Calculated properties

Crystal; Case; Method; Remark; Result
amorphous Al2O3 on SnO(001); "regular Sn-Al bond with added H (charge +1; 0.3 Å into the SnO from the interface; nearest its centre are Al at 1.3 Å, O at 1.7 Å and H at 1.8 Å) in a stack"; PBEsol on HSE06+D3(BJ) geometries; "atoms' shifts narrowly missed their lab check; one small model of the interface; the passivant doesn't stay bonded at the defect; the named bond stays whole, and another breaks"; "defect-induced initial-state ΔEB(Al 2p) for one atom at a distance of 1.3 Å from the defect center 0.52 eV; defect-induced initial-state ΔEB(O 1s) for one atom at a distance of 1.7 Å from the defect center 1.48 eV; defect-induced initial-state ΔEB(Sn 3d) for one atom at a distance of 1.9 Å from the defect center 0.07 eV; defect-induced initial-state ΔEB(O 1s) for one atom at a distance of 2.4 Å from the defect center 0.54 eV; defect-induced initial-state ΔEB(O 1s) for one atom at a distance of 2.8 Å from the defect center 0.37 eV; defect-induced ΔEB(O 1s) (initial state, one atom 2.9 Å from the defect center, lower of 2 distinct values there) 0.09 eV"
a-HfO2 on a-Al2O3; "O vacancy (charge +2; 4.2 Å into the amorphous Al2O3 from the interface; nearest its centre are Al at 1.9 Å, O at 2.0 Å and O at 2.1 Å) in a stack"; PBEsol on HSE06 geometries; "atoms' shifts narrowly missed their lab check; one small model of the interface; includes a wider rearrangement of the stack"; "defect-induced initial-state ΔEB(Al 2p) for one atom at a distance of 1.9 Å from the defect center 0.68 eV; defect-induced initial-state ΔEB(O 1s) for one atom at a distance of 2.0 Å from the defect center 1.40 eV; defect-induced initial-state ΔEB(O 1s) for one atom at a distance of 2.1 Å from the defect center 0.40 eV; defect-induced initial-state ΔEB(Al 2p) for one atom at a distance of 2.2 Å from the defect center 0.81 eV; defect-induced initial-state ΔEB(O 1s) for one atom at a distance of 2.4 Å from the defect center 0.47 eV; defect-induced initial-state ΔEB(O 1s) for one atom at a distance of 2.5 Å from the defect center 0.54 eV"